B2 YZn (Pm-3m), at 0.5 GPa / LDA+SOC / D(E) averaged from about 0.2 eV below to about 0.2 eV above EF 1.186 states/eV per atom / Fermi velocity averaged over the Fermi surface 2.756 10⁵ m/s
MoCo2B4 (molybdenum cobalt boride) (Immm, No. 71) / DFT-PBEsol / D(E) averaged from about 0.2 eV below to about 0.2 eV above EF 0.264 states/eV per atom
CoInSi (cobalt indium silicide) (P2_1/m, No. 11), biaxial ε∥ = +2%, (010) plane / DFT-r2SCAN / D(E) averaged from about 0.2 eV below to about 0.2 eV above EF 0.518 states/eV per atom / elastic strain energy 8.055 meV per atom / average in-plane stress (tensile positive) 4.014 GPa
intermetallic Ti3Ru4Ta (Pmmm, No. 47) / vdW-DF3-opt1 / D(E) averaged from about 0.2 eV below to about 0.2 eV above EF 0.475 states/eV per atom
C15 NbCr2 (Fd-3m) / DFT-r2SCAN / D(E) averaged from about 0.2 eV below to about 0.2 eV above EF 0.996 states/eV per atom
MgPt2Si2 (magnesium platinum silicide) (C2/m, No. 12) / DFT-HSE06 / D(E) averaged from about 0.2 eV below to about 0.2 eV above EF 0.228 states/eV per atom / polycrystalline shear modulus in the Voigt-Reuss-Hill approximation 63.89 GPa / isotropic Young's modulus in the Voigt–Reuss–Hill (VRH) scheme 167.6 GPa / Poisson's ratio νH in the Hill approximation 0.311 / polycrystalline longitudinal elastic wave velocity vl 4.946 km/s / aggregate shear-wave velocity VS 2.589 km/s
intermetallic BaCu2Al (P6_3/mmc, No. 194) / MS0 / D(E) averaged from about 0.2 eV below to about 0.2 eV above EF 0.522 states/eV per atom
intermetallic Ag3Cu (Pmm2, No. 25) / DFT-r2SCAN / D(E) averaged from about 0.2 eV below to about 0.2 eV above EF 0.289 states/eV per atom / Fermi velocity averaged over the Fermi surface 12.04 10⁵ m/s / direction-averaged Drude plasma frequency 8.907 eV / direction-averaged ρλ 8.196 10⁻¹⁶ Ω m²
intermetallic AgCu (Pmma, No. 51) / DFT-PBEsol / D(E) averaged from about 0.2 eV below to about 0.2 eV above EF 0.321 states/eV per atom / Fermi velocity averaged over the Fermi surface 9.960 10⁵ m/s / polycrystalline shear modulus in the Voigt-Reuss-Hill approximation 25.58 GPa / isotropic Young's modulus in the Voigt–Reuss–Hill (VRH) scheme 72.27 GPa / direction-averaged Drude plasma frequency 8.631 eV / direction-averaged ρλ 7.720 10⁻¹⁶ Ω m²
intermetallic WRu2Cu (Fm-3m, No. 225) / DFT-HSE06 / D(E) averaged from about 0.2 eV below to about 0.2 eV above EF 0.709 states/eV per atom / Fermi velocity averaged over the Fermi surface 4.144 10⁵ m/s
intermetallic TiPtPd2 (P4/mmm, No. 123) / r2SCAN+rVV10 (remark: doubtful: the average over energy may be far from the value at the Fermi level itself, and can even change the other way) / D(E) averaged from about 0.2 eV below to about 0.2 eV above EF 0.338 states/eV per atom / Fermi velocity averaged over the Fermi surface 2.720 10⁵ m/s
Ti2NbGe2Si4 (C222, No. 21) / revTPSS / D(E) averaged from about 0.2 eV below to about 0.2 eV above EF 0.304 states/eV per atom
TaMoS3Te (P3m1, No. 156), biaxially strained by +2% in the (0001) plane, cell otherwise fixed / OFR2 / D(E) averaged from about 0.2 eV below to about 0.2 eV above EF 0.320 states/eV per atom / spin polarization near the Fermi level -4.86 % / maximum atom-resolved spin moment 0.379 μB
InGa2AuAs4 (indium gallium gold arsenide) (Pmm2, No. 25) / DFT-r2SCAN / D(E) averaged from about 0.2 eV below to about 0.2 eV above EF 0.294 states/eV per atom
SnSe (tin selenide) (P3m1, No. 156), in the unit cell of GeSe / r2SCAN+rVV10 / D(E) averaged from about 0.2 eV below to about 0.2 eV above EF 0.112 states/eV per atom
intermetallic HfZrMoGa (P4mm, No. 99) / vdW-DF3-opt2 / D(E) averaged from about 0.2 eV below to about 0.2 eV above EF 0.617 states/eV per atom / Fermi velocity averaged over the Fermi surface 3.972 10⁵ m/s